Computed values

Al4PtNi7 [Pm, #6]; DFT-PBEsol; electronic density of states near the Fermi level (within about 0.4 eV): 0.594 states/eV per atom; polycrystalline shear modulus in the Voigt-Reuss-Hill approximation: 67.27 GPa; Young's modulus E in the Hill approximation: 181.0 GPa; ω_max(Γ) of the simulation cell: 376.0 cm-1; mixing enthalpy with respect to Pnma Pt2Al and Pnma Ni2Al: -3.732 meV per atom; Hill-averaged Poisson ratio: 0.345
AlCu2AuS4 [I-42m, #121], neutral Va_{Al} center, 32-atom supercell; PBEsol+DMFT; max. long-lived d moment (PM state): 0.018 μ_B; max. instantaneous d moment: 0.450 μ_B